Simulation summary

## TlIn2GaSe4 (space group I222)
HSE06 results
calculated bandgap: 0.70 eV

## B2 SrCd(110) slab
RPBE results
remark: on (110), next to Sr
activation barrier Ea for dissociating gaseous H2 on the surface, calculated with the RPBE functional: 0.405 eV
DFT-RPBE transition state energy for dissociative chemisorption of H2: 0.41 eV

## Ta4Sn (space group C2/m, #12)
r2SCAN results
bulk modulus K: 180 GPa

## Rb5NdO4 (space group Pmmn, #59), missing O atom (V_{O})
r2SCAN, against HSE06's band edges results
remark: 4f levels left out
O vacancy donor level below the CBM: 0.70 eV
depth of the defect's deepest level from the nearer band edge: 0.70 eV

## MgGa2SnN4 (space group I-42m, #121)
r2SCAN results
formation energy of the most stable exchange antisite pair: 0.16 eV

## ScAu2(112) slab (space group I4/mmm, #139)
r2SCAN results
specific surface energy: 1.38 J/m^2

## Ag16Ga7Al8BSe32 (space group I-4, #82)
HSEsol results
net magnetization: 0.00 Bohr magnetons per atom

## Dy3WO6(BO3) (space group P6_3, #173)
r2SCAN results
cell volume per atom: 11.8 Å³/atom

## Ba3CdCr4(PO4)8 (space group P1, #1)
r2SCAN+U results
calculated bandgap: 0.31 eV

## Zr3S(111) slab (space group P4_2/n, #86)
r2SCAN+rVV10 results
work function φ: 3.51 eV

## CdAlSbTe (space group Pmn2_1, #31)
r2SCAN+rVV10 results
formation enthalpy: -0.37 eV atom⁻¹

## CaAl2O4 (space group P2_1, #4)
r2SCAN, of the electrons alone, at long wavelengths results
refractive index anisotropy (Δn): 0.014
optical index n: 1.665
observed: CaAl2O4 (P21/c): size of the birefringence = 0.02 (single crystal, at 589 nm), refractive index = 1.643 (at 589 nm, single value)

## AuSiP (space group R3m, #160)
HSE06 results
calculated bandgap: 1.39 eV

## SrPH (space group Pnma, #62)
the study of doping limits (r2SCAN, against HSE06's band edges) results
p-type pinning energy relative to the VBM: 0.17 eV
CBM energy minus n-type Fermi-level pinning energy: 0.22 eV

## FeCo3Al2 (space group P-3m1, #164)
r2SCAN results
maximum magnetic moment on an individual atom: 2.90 μ_B
magnetisation μ0M: 0.88 T
magnitude of the spin polarization at the Fermi level: 28 %
energy change from FM to the most stable non-FM ordering: 59 meV per magnetic atom

## Y2Pd5Zn5 (space group Pmmm)
r2SCAN results
theoretical density: 8.42 g cm⁻³
energy above the convex hull of competing phases: 19 meV per atom
cohesive energy Ec: 3.70 eV atom⁻¹
D(EF): 0.44 per eV per atom